First-principles data

Formula & Space group & System & Theory & Remark & Enthalpy difference with respect to the P31c structure [meV per atom] \\
\hline
gamma-Si3N4 & Fd-3m, No. 227 & at 1.5 GPa & optB88-vdW & doubtful: it includes the strain energy of another functional's geometry & 122.0 \\